{"compound": "2×1 reconstruction of the clean Ge(001) surface", "system": "reaction N (adatom) + Ge (top layer) → N (top layer) + Ge (adatom) (an adatom's exchange into the top layer), 2.56 nm² cell", "method": "rev-vdW-DF2//r2SCAN+rVV10", "remark": "not checked against measurements", "reaction energy ΔE [eV]": -0.12}
{"compound": "the reaction Al(CH3)F* → Al(CH3)* + F* on Al-terminated γ-TiAl(110)", "method": "RPBE//rev-vdW-DF2", "remark": "this method puts whole depositions too far uphill", "ΔrE for separately adsorbed species [eV]": 0.33}
{"compound": "CH2C(CH)OH(a) → CH2COH(a) + CH(a) on the iridium (111) surface", "method": "r2SCAN+rVV10//rev-vdW-DF2", "remark": "not checked against measurements", "ΔrE for separately adsorbed species [eV]": -0.55}
{"compound": "Au(111) whose terrace holds 5.2 Cl atoms per nm²", "system": "etch step *AuCl + *Cl → AuCl2(g) (the Au is an adatom, and takes Cl from the terrace), 1.16 nm² cell", "method": "rev-vdW-DF2//r2SCAN+rVV10", "remark": "not checked against measurements; its electronic state is in doubt; the open-shell product is less sure", "reaction energy with the separated products as the final state [eV]": 1.74, "desorption energy of the gaseous reaction product [eV]": 2.50}
{"compound": "Si(001)-2×1, otherwise covered with H, at +1.5% in-plane strain", "system": "reaction Cl* + H* → HCl(g) (recombinative desorption; both atoms leave one Si atom) with both atoms from the first of two neighbouring top atoms that aren't dimerised (SiH-Cl and SiH-H), 2.44 nm² cell", "method": "HSE06-D3(BJ)//r2SCAN+rVV10", "remark": "not checked against measurements", "energy change of reaction, final state = separated products [eV]": 2.50, "surface reaction energy excluding product desorption [eV]": 2.18, "energy cost of desorbing the gaseous product from the surface [eV]": 0.32}
{"compound": "the reaction TiBr4* + AlI3* → AlBrI3* + TiBr3* on Al-terminated Al3Ti(110)", "method": "RPBE//rev-vdW-DF2", "remark": "this method puts whole depositions too far uphill; the program warned about an electronic state", "ΔrE for separately adsorbed species [eV]": 0.75}
{"compound": "OH-terminated amorphous SiO2 (4.1 OH nm⁻²)", "system": "reaction O-H* + Ta(NtBu)(NMe2)3 → O-Ta(NHtBu)(NMe2)3* (Ta(NtBu)(NMe2)3 = (tert-butylimido)tris(dimethylamido)tantalum), 1.45 nm² cell", "method": "ωB97M-V//r2SCAN+rVV10", "remark": "not checked against measurements; one patch of a glass that a learned potential made; the reference surface relaxed to a lower form; the slab has a lower form", "reaction energy to the adsorbed products, relative to the separated reactants [eV]": -2.54}
{"compound": "RhCl(CO)2(ads) → Rh(CO)2(ads) + Cl(ads) on RhAl(110) with mixed Al/Rh termination", "method": "RPBE//rev-vdW-DF2", "remark": "this method puts whole depositions too far uphill", "ΔrE for separately adsorbed species [eV]": -0.74}
{"compound": "OSiO* → SiO* + O* on Rh(111)", "method": "rev-vdW-DF2", "remark": "not checked against measurements", "ΔrE for separately adsorbed species [eV]": -0.07}
{"compound": "clean C54-TiSi2(001) surface", "system": "reaction [C4H9O3P]H* + Hf(NMe2)4 → [C4H9O3P]Hf(NMe2)3* + HNMe2 (Hf(NMe2)4 = tetrakis(dimethylamido)hafnium) at a full inhibitor layer of butylphosphonic acid (bound by BuPO3H2 → PC4H10O3* + H*; 3.8 per nm²), less one molecule per cell,, 1.57 nm² cell", "method": "rev-vdW-DF2//r2SCAN+rVV10", "remark": "not checked against measurements; a chelated product may be lower; the slab has a lower form", "reaction energy to the adsorbed products, relative to the separated reactants [eV]": -1.70, "reaction energy between isolated reactants and isolated products [eV]": -1.73}
{"compound": "a-SiC:H (42 at.% H, Si40C44H60)", "system": "reaction Si-Si + H2O → Si-OH + H-Si of one molecule with one Si-Si bond, at one 2.39 Å bond picked for a low transition state, with the attacked Si bonded to 2 C and 2 Si, and the leaving Si to 1 H, 2 C and 1 Si at angles of 98°, 116° and 116° to the bond", "method": "r2SCAN on r2SCAN+rVV10 geometries", "remark": "the same calculation in r2SCAN+rVV10 missed its lab check on reaction energies; the glass is a bond-switching model", "ΔEr with respect to the isolated gas molecule and the empty glass host (exothermic if < 0) [eV]": -0.65}
{"compound": "reaction of adsorbed cyclo[C(CHC)CCCHCHCH] with adsorbed O to adsorbed cyclo[C(CC)CCCHCHCH] and OH on Mo(321)", "method": "optB88-vdW//rev-vdW-DF2", "remark": "not checked against measurements", "ΔrE for separately adsorbed species [eV]": 0.58}